DFT results

1. CdMnSe2 [Cm, No. 8], (001)-plane biaxial strain: +0.8%: LDA highest spin moment of any atom 4.063 Bohr magnetons
2. Hf2TiIrO8 [C2/m, No. 12], (001)-plane biaxial strain: -4.5%: HSE06 highest spin moment of any atom 0.719 Bohr magnetons
3. KUCuTe3 [Cmcm, No. 63]: HSE06 highest spin moment of any atom 2.035 Bohr magnetons
4. HNiOF [R3m, No. 160], two-up, two-down spin sequence: sX-LDA highest spin moment of any atom 1.820 Bohr magnetons, ΔE with respect to the FM-start solution 10.10 meV per Ni atom
5. HfZrMoTiO8 [P222], +1.6% uniaxial strain along [010]: HSE06 highest spin moment of any atom 1.225 Bohr magnetons, E_strain 2.416 meV atom⁻¹, uniaxial stress (tension positive) 4.522 GPa
6. BiCrCl6 [C2, No. 5]: r²SCAN+rVV10 highest spin moment of any atom 2.804 Bohr magnetons
7. SrVS3 [Cmc2_1, No. 36]: HSE06 highest spin moment of any atom 1.207 Bohr magnetons
8. Sr2CoZnO2S2 [P3m1, No. 156]: PBE0 highest spin moment of any atom 2.594 Bohr magnetons
9. Ba4IrO6 [R-3c, No. 167]: HLE17 highest spin moment of any atom 0.598 Bohr magnetons
10. SrCuF6 [R-3m, No. 166]: HSE06 highest spin moment of any atom 0.656 Bohr magnetons
11. copper(II) metasilicate [Pmma, No. 51], (001)-plane biaxial strain: -1.6%: PBEsol+D3(BJ) (remark: not the ground state) highest spin moment of any atom 0.628 Bohr magnetons
12. KPuCO5 [P63/mmc]: r²SCAN highest spin moment of any atom 2.421 Bohr magnetons